Simulation summary

| Formula | System | Functional | Remark | Result |
|---|---|---|---|---|
| a-Al0.5Ca0.5O0.76N0.33–GaN interface | - | r2SCAN with hybrid band edges | a learned potential made the glass | valence band offset (hole barrier) -0.356 eV |
| PtCoO2 (11-20) on top of BaAgP (10-10) | - | r2SCAN+rVV10 with HSE06 band edges | this method failed a lab check: a barrier's change between two metals on one substrate | electron injection barrier 0.77 eV; hole injection barrier -0.04 eV |
| SrWO4 (101) on HfGeO4 (001) | - | r2SCAN+rVV10 with HSE06 band edges | - | band offset VBM(SrWO4) − VBM(HfGeO4) 1.01 eV; band offset CBM(SrWO4) − CBM(HfGeO4) 0.72 eV |
| Cu (001)/rutile-type OsO2 (101) interface | - | r2SCAN+rVV10 | - | work of separation 1.99 J/m2; W_adh (upper limit 2 × metal surface energy) 1.99 J/m2; Young's contact angle 91 degrees; interlayer distance at the interface 1.64 Å |
| Fm-3m HoS(100) on P3121 Se(10-10) | - | r2SCAN+rVV10 | this method failed a lab check: work of separation | work of separation 2.04 J/m2 |
| monolayer PtS2/Zn (0001) | - | r2SCAN+rVV10 | - | unrelaxed work of separation W_sep 0.642 J/m2; equilibrium interlayer distance d_eq 2.822 Å; contact work function 4.232 eV; vacuum level change (sheet-covered minus bare surface) 0.664 eV |
| AlAsSb (Sb fraction 0.6875)/InGaAs (In fraction 0.625) heterojunction grown on InP(001) | - | HSE06 + SOC | - | band offset CBM(In0.625Ga0.375As) − CBM(AlAs0.3125Sb0.6875) -0.966 eV; band offset VBM(AlAs0.3125Sb0.6875) − VBM(In0.625Ga0.375As) 0.179 eV; calculated bandgap of AlAs0.3125Sb0.6875 1.324 eV; calculated bandgap of In0.625Ga0.375As 0.536 eV |
| ZrSiO4 (110)/RuO2 (100) | - | r2SCAN+rVV10 | this method missed its lab check | cross-plane DC dielectric constant of the film 12.5 |
| Zn (0001)/Ga2O3 (100) (β-gallia type) interface | - | r2SCAN+rVV10 with HSE06 band edges | - | electron injection barrier 0.38 eV |
| amorphous Al0.6Ta0.4O1.9 on Ge | - | r2SCAN | a learned potential made the glass; this method failed its lab check | volumetric mass density of the gate dielectric 4.990 g/cm3; ε_inf (insulator) 3.123 |
| (101)-oriented NiGe contact on (111)-oriented germanium, with carbon substituted for germanium at the interface | sheet concentration of 1.79×10¹⁴ atoms/cm² | r2SCAN | another sort of site lies lower; a lone dopant may differ; an idealized interface; this method failed its lab check | site energy w.r.t. the main interface site (substitutional, bulk-like Ge) 0.58 eV; E(Ge site, 6th atomic layer of Ge) − E(main interface site) 0.52 eV; energy for Ge-site substitution in the third atomic layer of Ge with respect to the main interfacial site 0.34 eV; ΔE (substituting for Ge in Ge atomic layer 2, relative to the main interface site) 0.31 eV; energy of the substitutional solute in the first atomic layer on the Ge side, relative to the primary interface site 0.16 eV; relative energy when substituting for Ge in the first NiGe atomic layer (main interface site = 0) 0.00 eV |
| Fe (110)/TiSi2 (111) (C49 type) interface | - | r2SCAN+rVV10 | - | interlayer distance at the interface 1.66 Å |
| In0.375Al0.375Ga0.25As0.8125P0.1875/InP heterojunction grown on InP(001) | - | HSE06 + SOC | - | band offset CBM(InP) − CBM(In0.375Al0.375Ga0.25As0.8125P0.1875) -0.174 eV; band offset VBM(In0.375Al0.375Ga0.25As0.8125P0.1875) − VBM(InP) 0.270 eV; calculated bandgap of In0.375Al0.375Ga0.25As0.8125P0.1875 1.288 eV; calculated bandgap of InP 1.384 eV |
| Tl (0001)/Ga2O3 (100) (β-gallia type) interface | - | r2SCAN+rVV10 | - | interlayer distance at the interface 2.94 Å |
| LaOBr (001)/NiAl (110) | - | r2SCAN+rVV10 | this method missed its lab check | out-of-plane static permittivity of the film's bulk crystal 11.1; optical dielectric constant of the film's bulk crystal along the film normal 4.27 |
| TaRh3/GaP (001) interface | - | r2SCAN with HSE06 band edges | this method failed its lab check | electron injection barrier 1.02 eV; hole injection barrier 1.21 eV |
| In0.6875Ga0.3125As0.625P0.375/InGaP (In fraction 0.9375) heterojunction grown on InP(001) | - | HSE06 + SOC | - | band offset CBM(In0.9375Ga0.0625P) − CBM(In0.6875Ga0.3125As0.625P0.375) 0.239 eV; band offset VBM(In0.6875Ga0.3125As0.625P0.375) − VBM(In0.9375Ga0.0625P) 0.290 eV; calculated bandgap of In0.6875Ga0.3125As0.625P0.375 0.836 eV; calculated bandgap of In0.9375Ga0.0625P 1.365 eV |
| I4/mmm Mn2Au(001) on P-1 HfZrO4(001) [baddeleyite (001)] | - | r2SCAN+rVV10 | - | shortest interatomic distance across the interface 1.86 Å; interface dipole -0.12 eV |
| DyCl3 (021) on NiF2 (101) | - | r2SCAN+rVV10 with HSE06 band edges | 4f levels left out | band offset VBM(DyCl3) − VBM(NiF2) -0.07 eV; band offset CBM(DyCl3) − CBM(NiF2) -1.28 eV |
| Ca0.5Pb0.5ZrO3/KNbO3 heterojunction grown on LaAl0.5Y0.5O3(001) | - | a dielectric-dependent hybrid + SOC | - | band offset VBM(Ca0.5Pb0.5ZrO3) − VBM(KNbO3) 0.890 eV; calculated bandgap of Ca0.5Pb0.5ZrO3 4.307 eV; calculated bandgap of KNbO3 2.857 eV |
| P-4m2 InGaP2(112) [zincblende (110)] on I-42d CuGaSe2(110), fit 2 | - | HSE06 | not checked against measurements | band offset VBM(InGaP2) − VBM(CuGaSe2) -0.10 eV; band offset CBM(InGaP2) − CBM(CuGaSe2) 0.33 eV |
| La4Ti3O12 (0001)/PbTe (111) | - | r2SCAN+rVV10 | - | work of separation 0.74 J/m2; shortest interatomic distance across the interface 2.37 Å; interface dipole -1.25 eV |
| rhombohedral CuAlO2 (01-12) on GeSe (100) | - | r2SCAN+rVV10 with HSE06 band edges | - | band offset VBM(CuAlO2) − VBM(GeSe) -0.79 eV; band offset CBM(CuAlO2) − CBM(GeSe) 1.38 eV |
| Sb (0001)/X2 oxyorthosilicate-type Y2SiO5 (001) interface | - | r2SCAN+rVV10 | - | interlayer distance at the interface 2.37 Å |
| monolayer WS2/Ta2Se | - | r2SCAN+rVV10 with HSE06 band edges | this method failed a lab check: a barrier's change between two contacts, against spectra | electron injection barrier 0.238 eV; hole injection barrier 1.828 eV |
| R-3m PtCoO2(0001) on Pnma SrCaSn(001) | - | r2SCAN+rVV10 with HSE06 band edges | this method failed a lab check: a barrier's change between two metals on one substrate | electron injection barrier 0.41 eV; hole injection barrier 0.20 eV |
| YC2/BP (001) interface | - | r2SCAN with HSE06 band edges | this method failed its lab check | electron injection barrier 0.80 eV; hole injection barrier 1.15 eV |
| Pd (001)/Ta-terminated ε-Fe2N-type Ta2N (10−11) interface | - | r2SCAN+rVV10 | this method failed its lab check | work of separation 5.32 J/m2; W_adh (upper limit 2 × metal surface energy) 4.20 J/m2; Young's contact angle 0 degrees |
| Pnnm OsSb2(010) on P42/mnm GeO2(110) | - | r2SCAN+rVV10 | - | work of separation 0.48 J/m2; shortest interatomic distance across the interface 2.10 Å; interface dipole -1.11 eV |
| a-B0.9Pr0.1O1.5–GaN interface | - | r2SCAN with hybrid band edges | a learned potential made the glass; this method failed a lab check: barrier for electrons; 4f levels left out | conduction band offset (B0.9Pr0.1O1.5 relative to GaN) 4.307 eV |
| P-62m Pd2Si(11-21) on Cmc21 Si2N2O(100) | - | r2SCAN+rVV10 with HSE06 band edges | this method failed a lab check: a barrier's change between two metals on one substrate | electron injection barrier 3.95 eV; hole injection barrier 2.70 eV |
| amorphous Sn0.7La0.3O1.85 on 4H-SiC | - | r2SCAN | a learned potential made the glass | volumetric mass density of the gate dielectric 6.226 g/cm3; ε_inf (insulator) 3.986 |